{"compound": "GaY2N3", "space_group": "P3m1, no. 156", "method": "r2SCAN meta-GGA", "mean electron mass [m_e]": 0.22}
{"compound": "SrAl2ZrO6", "space_group": "R32, no. 155", "method": "DFT (PBEsol)", "remark": "doubtful", "mean electron mass [m_e]": 1.65}
{"compound": "ordered InTe0.25Se0.5S0.25", "space_group": "Cm, no. 8", "method": "DFT (PBE)", "mean electron mass [m_e]": 0.96}
{"compound": "Zn6SSe5", "space_group": "Cm, no. 8", "method": "r2SCAN meta-GGA", "mean electron mass [m_e]": 0.14}
{"compound": "ordered Zr0.5Ti0.5O2", "space_group": "P21/m, no. 11", "system": "under 6 GPa pressure", "method": "DFT-LDA", "remark": "doubtful: the cell's symmetry or starting geometry may have kept it from a lower structure", "mean electron mass [m_e]": 0.99}
{"compound": "ordered ZnSe0.5Te0.5", "space_group": "Pm, no. 6", "system": "-2.25% biaxial strain parallel to (001)", "method": "DFT (PBEsol)", "mean electron mass [m_e]": 0.09}
{"compound": "Pb3Zn3S5Se", "space_group": "P3m1, no. 156", "system": "lattice parameters set to Hg3Zn3S5Se values", "method": "DFT-LDA", "mean electron mass [m_e]": 0.48}
{"compound": "HfSnO4", "space_group": "P4/nbm, no. 125", "method": "r2SCAN meta-GGA", "mean electron mass [m_e]": 0.43}